## full-Heusler LiIrGa2
SevenNet-0 (machine-learned potential) results
elastic constant C11: 121.5 GPa
elastic constant C12: 127.5 GPa
elastic constant C44: 49.81 GPa

## α-quartz-type gallium orthoarsenate (space group P3121)
PBE results
calculated smallest direct gap: 3.286 eV

## WGeSi (space group I4mm)
PET-MAD-S 1.6 (machine-learned potential) results
volume: 14.2 Å³ per atom

## molybdenum(IV) sulfide, atomically thin sheet, +0.75% uniaxial strain along a shortest lattice vector
non-SCC DFTB+LJ (tight binding) results
energy relative to the unstrained cell: 0.749 meV/atom
uniaxial stress, positive in tension: 1.022 N/m